Calculated properties

According to one-shot HSE06 on r²SCAN+rVV10 orbitals and geometries, a free-standing (100) film of 6 cation layers cut from polar orthorhombic (Pca21) HfO2 (polar axis c, 1×2 cell, bare, doped with 1 Ca for Hf and 1 O vacancy per 51 Å² cell, dopants in the middle layers) (remark: not checked against measurements; the doped film is only metastable; includes a rearrangement of a face) has a Ca incorporation energy per Ca (rock-salt CaO in, monoclinic HfO2 out) of 1.143 eV per Ca.

At the LDA on r²SCAN+rVV10 geometries level, an unsupported 6-cation-layer (001) slab cleaved from ferroelectric o-ZrO2 (Pca21) (polar axis c, 1×2 cell, with 2 × (OH⁻ added on the positive face and H⁺ added on the negative face), doped with 1 Ca for Zr and 1 O vacancy per 53 Å² cell, dopants in the middle layers) (remark: not checked against measurements; includes a rearrangement of a face) shows a Ca incorporation energy per Ca (rock-salt CaO in, monoclinic ZrO2 out) of -0.036 eV per Ca.

According to r²SCAN+rVV10, a free-standing (110)-cut membrane of rutile-structured TiO2 (P42/mnm) comprising 6 cationic layers (2×1 cell, bare, doped with 1 Ca for Ti and 1 O vacancy per 38 Å² cell, dopants in the second cation layer) (remark: not checked against measurements; includes a move of the O vacancy to the surface) has a solution energy (taking up rock-salt CaO and giving off rutile TiO2) of 1.673 eV per Ca and a vacuum-level step change ΔΔE_vac (doped minus undoped, dopant side minus opposite side) of -0.31 eV.

At the LDA on r²SCAN+rVV10 geometries level, a free-standing (0001) film of 7 cation layers cut from α (corundum, R-3c) Al2O3 (indexed on a 4.8 × 4.8 × 13.0 Å cell, 2×2 cell, bare, doped with 2 Ca for Al and 1 O vacancy per 78 Å² cell, dopants in the second cation layer) (remark: not checked against measurements) shows a solution energy (taking up rock-salt CaO and giving off corundum) of 1.564 eV per Ca and a vacuum-level step change ΔΔE_vac (doped minus undoped, dopant side minus opposite side) of -0.26 eV.